Computed values

According to DFT (PBEsol), S substituting for P in Cd2GeSiP4 (space group I-4) (1 in 20) has a substitution energy of 0.2 eV.
According to hybrid DFT (HSE06), an Ir2PtNiAl4(110) slab (space group P4mm, #99) (10.4 Å thick film) (remark: doubtful: it includes the strain energy of another functional's geometry) has a surface energy of 1.9 J/m².
According to HISS, Pd6S (space group P-31c, #163) has a density of states within about 0.4 eV of the Fermi level of 0.317 states/eV per atom.
According to r2SCAN+D3(BJ)-ATM, the (001) surface of V (space group Pm-3n) (8.9 Å film) has a surface energy of 3.2 J/m². When V (bcc, Im-3m) is measured, the mean surface energy is 2.5 J/m².
At the DFT (r2SCAN) level, the (110) surface of TaRuO4 (space group I41md) (7.2 Å film) shows a net moment of 0.2 μB per atom.
According to hybrid DFT (HSE06), the (10-10) surface of Sc3RuCo2Sn3 (space group P-62m) (6.4 Å film) has a work function of 3.8 eV.
According to DFT (PBEsol), the (010) surface of SrPtCuAl5 (space group Imm2) (7.3 Å film) has a surface energy of 1.3 J/m².
According to r2SCAN+D3(BJ), I on the Se site (I_Se) (site 2 of 4) in ordered In0.75Ga0.25Se (space group P3m1, #156) (with 6.25% iodine) has a lattice constant a of 3.978 Å, a lattice constant c of 16.80 Å, a mean distance from the doped site to its 3 nearest neighbours of 2.959 Å and a change in volume per atom of 1.814 %.
At the HSE12s+SOC level, an ordered Ga0.2Al0.8P0.2As0.8(100) slab (space group Imm2, #44) (6.0 Å thick film) shows a calculated band gap of 0.9 eV.
At the PBEsol+DMFT level, PdNi7 (space group Fm-3m) shows a largest lasting moment of a d shell in the paramagnet of 0.418 μB and a largest instantaneous moment of a d shell of 1.047 μB.
According to DFT (LDA), Co3NiSiGe (space group Pmn2_1, #31) has a calculated band gap of 0.0 eV.
According to DFT (r2SCAN), a (010)-cut slab of caesium selenide (~10 Å thick, outermost Cs replaced by Tl) has an electron affinity of 2.1 eV.
At the hybrid DFT (HSE06) level, BaMgPtGe2 (space group I-4m2, #119) (remark: doubtful: it includes the strain energy of another functional's geometry) shows an energy of formation of -0.6 eV per atom.
At the hybrid DFT (HSE06) level, BeZnTe2 (space group Pmc21) shows a lattice constant a of 4.136 Å, a lattice constant b of 7.213 Å and a lattice constant c of 6.840 Å.
According to PBEsol+DMFT, Nb substituting for Sn in α-Sn (space group Fd-3m) (6.25% Nb) has a largest lasting moment of a d shell in the paramagnet of 1.272 μB and a largest instantaneous moment of a d shell of 2.157 μB.
According to DFT (r2SCAN), Sc3HfAl8 (space group Cm, #8) has a lattice constant a of 9.208 Å, a lattice constant b of 5.316 Å and a lattice constant c of 9.213 Å.
According to DFT (PBEsol), a neutral Se vacancy in Cs2Mn3Se4 (space group Ibam) (36-atom cell, from the pure elements) (remark: not the ground state; doubtful: it relaxed to a cell whose proportions differ from the given one's by over 8%) has a defect formation energy of 3.3 eV.
At the hybrid DFT (HSE06) level, Re substituting for V in VCo3 (space group Pm-3m) (1 in 8) shows a substitution energy of 1.5 eV.
According to DFT (r2SCAN), CaPb2O5 (space group P-1, #2) has a mean electron mass of 0.32 electron masses.
According to DFT (r2SCAN), MgLaSc2Pd4 (space group R-3m, #166) has a lattice constant a of 4.545 Å, a lattice constant c of 26.62 Å, a density of 7.099 g/cm³, a mean distance to the nearest neighbour of 2.779 Å and a shortest distance between two atoms of 2.673 Å.
According to PET-OMat-S (machine-learned potential), CuZnCdInS4 (space group I-4, #82) has a bulk modulus of 63 GPa.
At the PET-OMat-S (machine-learned potential) level, a neutral Rh-on-Mn antisite (Rh_Mn) in Hf2MnRh (space group P4/mmm, #123) (32-atom supercell, elemental reference states) shows a defect formation energy of -1.1 eV.
According to DFT (PBEsol), Ta2AlC MAX phase (space group P63/mmc) has a density of states within about 0.2 eV of the Fermi level of 0.335 states/eV per atom.
According to BEEF-vdW, Ga on the Si site (Ga_Si) (site 4 of 4) in Sn4Si4CGe7 (space group P1, #1) (1 of 8 replaced) (remark: doubtful: it includes the strain energy of another functional's geometry) has a substitution energy of -0.1 eV.
According to hybrid DFT (HSE06), N substituting for O in Ba2HfFeO6 (space group Fm-3m) (1 in 18) (remark: doubtful: it includes the strain energy of another functional's geometry) has a substitution energy of 4.5 eV.
According to r2SCAN+D3(BJ)-ATM, Sn substituting for Al in SrGa2Al (space group Pnma) (1 in 8) has a density of states within about 0.4 eV of the Fermi level of 0.259 states/eV per atom.
According to DFT (PBEsol), a CaYAuAg(110) slab (space group F-43m, #216) (5.0 Å thick film) has a work function of 2.9 eV.
According to DFT (PBEsol), Pb substituting for Ti (site 2 of 2) in D024 TiPd3 (space group P63/mmc) (1 in 12) has a density of states within about 0.4 eV of the Fermi level of 0.401 states/eV per atom.
According to DFT (LDA), a freestanding sheet of ZrSnS2Se2 (space group C2/m, #12) (3-layer) has a density of states within about 0.2 eV of the Fermi level of 0.266 states/eV per atom.
According to DFT (PBEsol), ordered Rb0.2Na0.8I (space group C2/m, #12) has a hole mass (harmonic mean over directions) of 0.830 m_e, a shear modulus (Hill average) of 7.63 GPa, a Young's modulus (Hill average) of 19.58 GPa, a Poisson's ratio (Hill average) of 0.283 and a longitudinal speed of sound in a polycrystal of 2.586 km/s.
According to SCAN, Ag3InTiSe4 (space group P-43m) has an energy of formation of -0.5 eV per atom.
According to DFT (r2SCAN), Si on the P site (Si_P) (site 3 of 6) in In5Al2NP6 (space group P1, #1) (1 of 12 replaced) has a substitution energy of 2.5 eV.